First-principles data

Q: What does OFR2 give for Pt substituting for Ni (site 2 of 2) in α-NiMoO4 [C2/m] (1 in 4) (remark: doubtful: it includes the strain energy of another functional's geometry)?
A: The substitution energy is 2.91 eV.

Task: estimate the DFT (LDA) result for the (100) surface of In2AlN3 [I-4m2] (10.1 Å film).
Answer: electron affinity 4.93 eV

Task: estimate the HSE12s result for AgPd4O8 (110) [C2/m, no. 12] (15.6 Å thin film).
Answer: computed band gap 0.00 eV

Q: What does M06-HF give for Ag3TeSe2SF [Cm, no. 8]?
A: The median energy of the optical transitions is 11.39 eV.